Calculated properties

Crystal  System  Functional  Remark  Relative energy (polar Pca2_1 film = 0) [meV per formula unit]
beryllium-doped tetragonal ZrO2 (space group P42/nmc) with Be on 3.12% of its cation sites and compensating vacancies on 1.56% of its O sites  clamped to the polar phase's (111) plane at -2% biaxial strain, in its own lowest orientation, one quasi-random Zr31BeO63 cell  r2SCAN  the same calculation in r2SCAN+rVV10 missed its lab check  -25.1